Task: estimate the DFT (LDA) result for Zr2SSe3 (P-3m1) (remark: doubtful: it includes the strain energy of another functional's geometry).
Answer: formation energy per atom -1.44 eV/atom

Q: What does DFT (LDA) give for RhCo (P-6m2) (-1% equibiaxial strain in (0001)) (remark: doubtful)?
A: The strain energy Es is 4.298 meV/atom and the direction-averaged in-plane stress σip (positive for tension) is -5.943 GPa.

Task: estimate the PBE+U result for GdZrCo12P7 (P-6).
Answer: formation energy per atom -0.80 eV/atom

Q: What does rev-vdW-DF2 give for In2SbF (P-6m2)?
A: The cell parameter a is 3.312 Å, the c lattice constant is 20.86 Å, the ρ is 6.208 g/cm^3, the ⟨dNN⟩ is 2.851 Å, the shortest In–neighbor distance in the first coordination shell is 2.409 Å and the d_max from In to its first coordination shell is 3.328 Å.

Task: estimate the DFT-PBEsol result for GeTi2O6 (C222).
Answer: ρ 2.573 g/cm^3, ⟨dNN⟩ 1.779 Å, cell parameter a 5.667 Å, lattice parameter b 9.728 Å, c lattice constant 6.190 Å and mean distance d_avg of the 4 nearest atoms from the Ti site 1.806 Å

Q: What does DFT-PBEsol give for Sc7AlN8 (C2/m) (+2.4% uniaxial strain along [100])?
A: The d_max from Sc to its first coordination shell is 2.317 Å and the avg. transverse strain εT is -0.499 %.

Task: estimate the DFT-PBE result for ordered ZnSn0.5Si0.5O3 (R3).
Answer: formation energy per atom -1.76 eV/atom

Q: What does MACE-MPA-0 (machine-learned potential) give for NaBiTeSe (P3m1) (P3m1 configuration, 50% heteroatomic pairs)?
A: The formation energy per atom is -0.47 eV/atom.